Computed values

With r2SCAN meta-GGA, we obtain for Pd2Ta3Hg6S6 (space group P321, No. 150) a volume of 20.4 Å³/atom.
Calculations on the (10-10) surface of Fe3Al13 (space group R3c) (no spin) with r2SCAN meta-GGA yield a surface energy of 1.46 J/m2.
Calculations on Mg15NiSi16As32 (space group P2) with r2SCAN meta-GGA yield a density of 3.66 g/cm³, an energy above competing phases of 20 meV/atom and a cohesive energy of 3.47 eV/atom.
Calculations on the (1 -3 2) facet of Pt6IrRu7Sc13Si (space group P1, No. 1) with r2SCAN meta-GGA yield a surface energy of 1.90 J/m2.
With r2SCAN meta-GGA, we obtain for CsY2Sc2GeS4 (space group R-3m) an energy of formation of -1.91 eV/atom.
Calculations on V2InC (space group P63/mmc) with r2SCAN meta-GGA yield a shear modulus of 113 GPa and a Young's modulus of 276 GPa.
Calculations on MgNa2SbBr (space group P4/nmm, No. 129) with HSE06 with spin-orbit coupling yield an excess of the least direct gap over the band gap by HSE06 with spin-orbit coupling of 0.00 eV and a narrowing of HSE06's band gap by spin-orbit coupling of 0.16 eV.
With HSE06 hybrid DFT, we obtain for Cu3CaO4 (space group Pm-3n, No. 223) a largest atomic moment of 0.68 μB, a magnetisation of 0.00 T and a lead of parallel spins over the best other order of -47 meV per magnetic atom.
Calculations on VHgAgO4 (space group Pnma, No. 62) with r2SCAN meta-GGA yield a density of 7.03 g/cm³ and a cohesive energy of 4.18 eV/atom.
Calculations on Bi4Y2O8Te (space group P4/mmm, No. 123) with r²SCAN+rVV10, harmonic yield a lowest optical phonon at Γ (negative if imaginary) by r2SCAN of 55 cm⁻¹, a highest phonon at Γ without the LO shift by r2SCAN of 568 cm⁻¹, a lowest phonon among the waves that double the cell (negative if imaginary) by r2SCAN of 19 cm⁻¹, a most imaginary phonon (negative, or 0 if there is none) by r2SCAN of 0 cm⁻¹, a top of the phonon spectrum by r2SCAN of 568 cm⁻¹ and a mean phonon frequency by r2SCAN of 263 cm⁻¹.
Calculations on IrLa2SrO6 (space group P21/c, No. 14) with r2SCAN meta-GGA yield a largest atomic moment of 0.49 μB, a magnetisation of 0.00 T and a lead of parallel spins over the best other order of -1 meV per magnetic atom.
Calculations on a neutral scandium vacancy (VSc) in ScK2SbSe4 (space group R-3m, No. 166) with r²SCAN+rVV10 yield a change of the net moment by a vacancy of 0.00 μB.
Calculations on Au18Ba3Cs2 (space group R-3m, No. 166) with r²SCAN+rVV10 yield a density of 12.57 g/cm³, an energy above competing phases of 42 meV/atom, a cohesive energy of 3.73 eV/atom and a states at Fermi level of 0.28 per eV per atom.
Calculations on ZnCa3C (space group Pm-3m, No. 221) with r2SCAN meta-GGA yield a largest atomic moment of 0.27 μB, a magnetisation of 0.13 T and a size of the spin polarisation at Fermi level of 4 %.
Calculations on Pt2CsTe3 (space group P-3m1, No. 164) with HSE06 hybrid DFT yield a computed least direct gap of 1.39 eV and a computed band gap with spin-orbit coupling of 1.14 eV.
With r²SCAN+U, we obtain for the (131) surface of PtTi5O12 (space group F222) (on: cation) an adsorption energy of NH3 on a metal or metalloid ion of -2.38 eV.